Calculated properties

5 Ir atoms clustered on an α-cristobalite SiO2(101) surface having 4.9 single surface hydroxyls (one OH per Si) per nm² (lowest-energy non-flat-lying structure) was studied in r2SCAN+rVV10 (remark: may include a change of the surface itself), where its shortest Ir-Ir internuclear distance in the cluster equals 2.38 Å, its closest contact with a surface O atom equals 2.22 Å, its overall charge state of the cluster from Bader charge analysis equals -0.06 e, its net spin magnetization of the cluster by Hirshfeld partitioning equals 4.7 μ_B and its adhesion energy relative to the free cluster frozen in its supported geometry (positive = bound) equals 2.25 eV.